Formula	Symmetry	Functional	Result
Zr2Au2In	#127	r²SCAN	resistivity times mean free path along worst axis 28.9 ×10⁻¹⁶ Ω m²
CaYPt2	#123	r²SCAN	resistivity times mean free path along worst axis 12.1 ×10⁻¹⁶ Ω m²
La7Rh5In6Ge3	#174	r²SCAN	resistivity times mean free path along worst axis 65.9 ×10⁻¹⁶ Ω m²
Sr3Pd3Zn	Cmcm	r²SCAN	resistivity times mean free path along worst axis 27.9 ×10⁻¹⁶ Ω m²
BaYPd4In2	#187	r²SCAN	resistivity times mean free path along worst axis 40.5 ×10⁻¹⁶ Ω m²
MgTa3Ru4	#47	r²SCAN	resistivity times mean free path along worst axis 34.9 ×10⁻¹⁶ Ω m²; spin polarisation of current 2 %
La2NbPt3Ge4	P-4m2	r²SCAN	resistivity times mean free path along worst axis 228 ×10⁻¹⁶ Ω m²
La6BiAs2Se3	#12	r²SCAN+rVV10	resistivity times mean free path along worst axis 32.7 ×10⁻¹⁶ Ω m²
Cu2AgZn2Ga2	#12	r²SCAN	resistivity times mean free path along worst axis 16.0 ×10⁻¹⁶ Ω m²
Ta5NbTe12	#12	r²SCAN+rVV10	resistivity times mean free path along worst axis 94.6 ×10⁻¹⁶ Ω m²; spin polarisation of current -13 %
ScZrIr	#62	r²SCAN	resistivity times mean free path along worst axis 23.6 ×10⁻¹⁶ Ω m²
InRhSbO6	P-31c	r²SCAN	resistivity times mean free path along worst axis 71.0 ×10⁻¹⁶ Ω m²; spin polarisation of current -100 %
Sr2MgPd4P3	#115	r²SCAN	resistivity times mean free path along worst axis 25.9 ×10⁻¹⁶ Ω m²
Mg8ZnGa2	#71	r²SCAN	resistivity times mean free path along worst axis 16.5 ×10⁻¹⁶ Ω m²
Fe4CoPd15	#123	r²SCAN	resistivity times mean free path along worst axis 14.3 ×10⁻¹⁶ Ω m²; spin polarisation of current 64 %
Sc2ZrRh5Ge2	#127	r²SCAN	resistivity times mean free path along worst axis 86.4 ×10⁻¹⁶ Ω m²